Calculated properties

## (Zn, Ge)-codoped w-AlN with Zn on 4.17% and Ge on 4.17% of cation sites, stress-free, one quasi-random Al44Zn2Ge2N48 cell, uniform polarization reversal through the layered hexagonal structure
GGA-PBEsol results
remark: not checked against measurements
ferroelectric switching barrier: 222.0 meV per formula unit
relative energy of the reversed state (initial state = 0, dopants not redistributed): 1.7 meV per formula unit
½ΔP on switching, c-axis component: 134.3 μC cm⁻²

## rhombohedrally stacked bilayer MoSi$_{2}$N$_{4}$ (AbBcBbA–BcCaCcB), at -2% biaxial strain, sites lettered from the bottom, anions in capitals
optB86b-vdW results
remark: not checked against measurements
theoretical band-gap energy: 2.12 eV

## bare Al(111), surface Al atom (bonded to 7 Al, and to Cl of the adsorbate; 0.3 Å above the adsorbate-free surface's top heavy atom) beside intact adsorbed WCl5, coverage 0.91 per nm²
RPBE ΔSCF on r²SCAN+rVV10 geometries results
remark: its lab check passed, but had no case like this; may be in another magnetic state
binding energy of the Al 2p3/2 photoemission line (zero at the Fermi level, calibrated using one measured line): 72.95 eV
Al 2p3/2 BE shift from the substrate signal: 0.30 eV

## SiMe3(NMe2) adsorbed on fluorinated α-Al2O3(1-102), with 8.2 terminal F and 8.2 bridging F per nm², coverage 0.82 per nm², intact
r²SCAN+rVV10 results
remark: not checked against measurements; the surface is metastable, as it has a lower form; a bond of the surface opens
adsorption energy E$_{ads}$ (negative = exothermic): -2.27 eV

## In–P bond cleavage in In(OH)$_{2}$(H$_{2}$O)-PH$_{2}$ (a cluster model of InP) by H$_{2}$SO$_{4}$ in aqueous solution, 3 further explicit waters, etchant at 1 mol/L, its parts already together, a path on which the metal first binds the new group
ωB97M-V/C-PCM//B3LYP-D4 results
remark: this method missed its lab check; the change with temperature is unreliable; the metal has fewer neighbors than in many solids, so may react far more easily than its film; the metal may hold too few waters; ωB97M-V's barriers on metals are below measured ones
log10 of the reaction rate per bond in 1/s from the Eyring equation at 80 °C with the preassociated etchant complex at 1 M: -1.8
log10 of the reaction rate per bond in 1/s from the Eyring equation at 160 °C with the preassociated etchant complex at 1 M: 0.7

## monoclinic ZrO2 (P21/c), Nb on Zr's site next to Sr on Zr's site, charge 0, spin 1/2, about C1 symmetry, nucleus: Sr with 7 O at 2.34 to 2.47 Å, part of the defect, 2.38 Å from the atom with the most spin
HSE06 hybrid DFT results
remark: this charge is never the stable one; the isotropic part lacks core polarization
⁸⁷Sr A-tensor principal component with the smallest absolute value: -11.0 MHz
strontium-87 hyperfine tensor eigenvalue with the middle absolute value: -11.0 MHz
largest-magnitude principal value of the ⁸⁷Sr hyperfine tensor: -26.1 MHz

## bilayer of GaSe-type GaInTe2 (Te-In-Ga-Te from the bottom) on GaSe-type GaInTe2 (Te-Ga-In-Te from the bottom) in AbbA CbbC stacking, sites lettered from the bottom, anions in capitals
rev-vdW-DF2 with spin-orbit coupling results
remark: not checked against measurements
VBM vs. upper vacuum level (at 0.18 of Γ→M): -5.011 eV
layer 1 contribution to the VBM (layers counted from the bottom): 50 %
layer 2 contribution to the VBM (layers counted from the bottom): 50 %
conduction band minimum at Γ relative to the top vacuum level: -4.319 eV
contribution of layer 1 from the bottom to the conduction band minimum: 50 %
contribution of layer 2 from the bottom to the conduction band minimum: 50 %

## monoclinic hafnium oxide (P2$_{1}$/c), (Mg$_\text{Hf}$ + S$_\text{O}$) complex, charge -2, on the O site with 3 Hf at 2.04 to 2.14 Å
r2SCAN meta-GGA results
average Bader charge of 2 O atoms 2.3 Å from the defect center: -1.31 e
Bader charge of one O atom 2.4 Å from the defect center: -1.36 e
Bader charge of one O atom 2.6 Å from the defect center: -1.31 e
Bader charge of one O atom 2.7 Å from the defect center: -1.39 e
Bader charge of one O atom 3.1 Å from the defect center: -1.38 e
Bader charge of one Hf atom 3.1 Å from the defect center (lower value of the 2 types at that distance): 2.56 e

## reaction AlH3(N(CH3)3)* → AlH2(N(CH3)3)* + H* on Al/Ni-terminated NiAl(110) precovered with 0.6 iPr-amd per nm², 1.64 nm² cell, iPr-amd: N,N'-diisopropylacetamidinate
harmonic transition-state theory on r²SCAN+rVV10//rev-vdW-DF2 results
remark: the same calculation in rev-vdW-DF2 missed its lab check on clean surfaces' barriers; may be too fast, as any rise to the separated fragments isn't counted
log10(k$_{f}$/s⁻¹) at 200 °C: 12.7
log10(k$_{f}$/s⁻¹) at 300 °C: 12.8
log10(k$_{f}$/s⁻¹) at 400 °C: 12.8
log10 of the probability of reaction per impinging gas molecule at 300 °C, provided the layer does not block it: 0.0

## fluorinated m-HfO$_{2}$($\bar{1}$11) with 18.3 F/nm², reaction Hf(NH3)* + NH3(g) → Hf(NH3)2* at a top Hf atom (originally bonded to 6 F; already out on the surface, 6.3 Å from its lattice site), in a rebuilt form of the surface, 1.31 nm² cell
rev-vdW-DF2//r²SCAN+rVV10 results
remark: not checked against measurements; the surface has many rebuilt forms, and lower ones may exist; the surface is metastable, as it has a lower form
energy change on ligand uptake: -1.48 eV

## Al2SiO5 on GaN(0001), N atom (bonded to 4 Ga at 1.90 to 2.00 Å; 2.3 Å from the defect's centre; 6.2 Å into the GaN from the interface at the N face (000-1) of GaN) at interstitial H (charge -1; 4.9 Å into the GaN from the interface at the N face (000-1) of GaN) in a stack
HSE06 ΔSCF results
remark: atoms' shifts narrowly missed their lab check; one small model of the interface
N 1s XPS chemical shift relative to the average binding energy inside defect-free GaN: -0.58 eV

## (0001) surface of β-Si$_{3}$N$_{4}$ bearing 6.0 NH$_{2}$ and 6.0 NH per square nanometer, band of the antisymmetric Si-N stretch of NH bonded to two Si (the higher in wavenumber of 2 such; one mode per cell) at the reacting site after the step N-H* + Si(nPr)Cl3 → N-Si(nPr)Cl2* + HCl, 1.5 nm² cell
GGA-PBEsol results
remark: such values missed their lab check in r2SCAN+rVV10; the product may have lower forms
ω$_{harm}$: 993 cm⁻¹

## the aqueous cleavage of the Si-N bond of Si(NH2)F2-NHSiH3 (a cluster model of silicon nitride) by H2PO4⁻, 3 further explicit waters, etchant at 1 mol/L, associative path
ωB97M-V/C-PCM//B3LYP-D4 results
remark: this method missed its lab check; the change with temperature is unreliable; probably overstates the barrier, as another protonated group would leave first; ωB97M-V's Si-N barriers are far below those from measured etch rates
log10 of the pseudo-first-order Eyring rate constant per bond in s⁻¹ at 80 °C and 1 mol/L etchant: 6.2
log10 of the pseudo-first-order Eyring rate constant per bond in s⁻¹ at 160 °C and 1 mol/L etchant: 6.3

## bare β-Ga$_{2}$O$_{3}$ (010) surface, surface Ga atom (bonded to 3 O, and to N of the adsorbate; 0.2 Å below the adsorbate-free surface's top heavy atom) beside reacted trisilylamine (split into H8NSi3 (on Ga and O) and H (on Ga)), coverage 0.73 per nm²
r²SCAN+rVV10 results
remark: the surface is metastable, as it has a lower form; other products may be lower
length of the shortest gallium–oxygen bond: 1.76 Å
length of the longest gallium–oxygen bond: 1.84 Å
distance from surface Ga to the bonded N atom of the adsorbate: 2.10 Å

## pseudomorphic Si$_{0.5}$Ge$_{0.5}$/Si(001), Ge atom (bonded to 2 Ge at 2.46 Å and 1 Si at 2.46 Å; 2.0 Å from the defect's centre; 6.5 Å into the Si0.5Ge0.5 from the interface) at a Ge vacancy (charge -1; spin moment 1 μB; 7.8 Å into the Si0.5Ge0.5 from the interface) in a stack
HSE06 ΔSCF results
remark: atoms' shifts narrowly missed their lab check; one small model of the interface; the mean of any spin-split line
Ge 2p XPS chemical shift relative to the average binding energy inside defect-free Si$_{0.5}$Ge$_{0.5}$: -0.76 eV

## amorphous In-Ga oxide (In:Ga = 1:2), O atom (bonded to 2 In and 1 Ga; to 1 In and 2 Ga without the defect; 3.30 Å from the defect) at an O vacancy with two H 3.5 and 4.1 Å away (charge 0; as two H on metals; the missing O was bonded to 1 In and 2 Ga; the metals nearest to the vacant site are Ga at 2.0 Å, In at 2.0 Å, Ga at 2.3 Å, In at 3.0 Å and In at 3.5 Å)
r2SCAN meta-GGA results
remark: not checked against measurements; a learned potential made the glass; with the core hole its sign may differ
O 1s binding energy shift without final-state effects, relative to the O average in the defect-free film: 0.23 eV
initial-state O 1s core-level binding energy shift relative to the same atom in the defect-free structure: 0.26 eV

## cobalt disilicide (Fm$\bar{3}$m), random substitution of silicon by cobalt, 12.1 per 100 lattice sites, or 18% of the Si sites, begun with parallel moments, atoms at rest, averaged over directions
LDA + Kubo-Greenwood on PBEsol geometries results
ρ$_{0}$↑ (↑ = spin parallel to the starting moments): 300 micro-ohm cm
residual resistivity ρ_↓ of the spin channel antiparallel to the initial magnetic moments: 420 micro-ohm cm

## a-SiO$_{2}$ surface at a coverage of 4.1 OH/nm², band of the symmetric C-H stretch of CH3 bonded to O (3 modes per cell) at the reacting site before the step O-H* + O-Hf(OMe)3* → (O)2Hf(OMe)2* + MeOH (earlier: Hf(OMe)4 monomer binds at O-H and loses OMe as MeOH), 1.5 nm² cell
GGA-PBEsol results
remark: not checked against measurements; one small patch, and a learned potential made the glass; rough, from few k-points
IR intensity per cell summed over both in-plane directions: 150 km/mol

## O-substituted Si (Fd-3m, dopant site fraction 3.12%, dopant density 1.5×10²¹ cm⁻³), periodic array of neutral dopants, at the undoped r2SCAN lattice, site symmetry mm2, no spin-orbit coupling
HSE06 on r²SCAN geometries results
remark: not checked against measurements; the host is distorted throughout the cell
theoretical centre of gravity of the impurity band in the band gap above the top of the valence band: 1.15 eV
theoretical bottom of the impurity band in the band gap, measured from the valence band maximum: 0.98 eV
theoretical high-energy edge of the impurity band in the forbidden gap, measured from the top of the valence band: 1.43 eV
filling fraction of the dopant-induced band in the gap: 0.0 %
dopant (O) contribution to the in-gap defect band: 1 %
proportion of the impurity-induced gap states on the oxygen atom's nearest neighbours: 40 %

## gas-phase protolytic ligand exchange between PtF$_{6}$ and CH$_{3}$CH(CH$_{3}$)OH forming Pt(CH$_{3}$CH(CH$_{3}$)O)F$_{5}$ and HF
PW6B95-D3(BJ) on a saddle from the learned potential OrbMol-v2 results
remark: not checked against measurements; DFT didn't confirm this saddle; strong spin-orbit coupling is left out
relative electronic energy of the TS of elementary step 1 of 2, triplet path, referenced to infinitely separated reactants: -50.7 kJ/mol

## Cl interstitial in 2:1:2 (In:Ga:Zn) amorphous In-Ga-Zn oxide, mean over sites
HSE06 + transition-state theory with r²SCAN prefactors results
remark: a learned potential made the glass; not checked against measurements; a lower hop is often missed; one hop doesn't show how mobile it is
log10 of the Cl jump frequency per second via the lowest-barrier path, q = -1, at 100 °C: -5.0
log10 of the Cl jump frequency per second via the lowest-barrier path, q = -1, at 250 °C: 0.1
log10 of the Cl jump frequency per second via the lowest-barrier path, q = -1, at 400 °C: 3.0

## shorted metal-ferroelectric-metal structure of Pca2_1 ZrO$_{2}$(001) with Cr(110) as top and bottom electrodes, 8 cation planes thick, bcc Cr strained to fit the film, abrupt single-domain model, polarization counted from cubic fluorite
r²SCAN+rVV10 results
remark: not checked against measurements
out-of-plane electric field in the film (negative when opposite to the polarization): -1.1 MV/cm

## zirconium carbide (Fm$\bar{3}$m), vacancy-mediated migration of Mn, on Zr's site, paired with a vacancy of Zr
r2SCAN meta-GGA results
remark: this method missed its lab check; a lower path may be missing
activation energy of diffusion at a fixed vacancy concentration: 3.72 eV

## ordered Mg$_{0.75}$Cd$_{0.25}$Te (P$\bar{4}$3m), point defect Zr$_\text{Mg}$, an ordered alloy
r²SCAN+rVV10 results
nearest-neighbour distance d$_{NN}$ of Zr (neighbour: Te), charge +2: 2.79 Å
Zr displacement from the ideal lattice site, charge state +2: 0.01 Å
nearest-neighbour distance d$_{NN}$ of Zr (neighbour: Te), charge +1: 2.85 Å
Zr displacement from the ideal lattice site, charge state +1: 0.01 Å
nearest-neighbour distance d$_{NN}$ of Zr (neighbour: Te), charge 0: 2.90 Å
Zr displacement from the ideal lattice site, charge state 0: 0.00 Å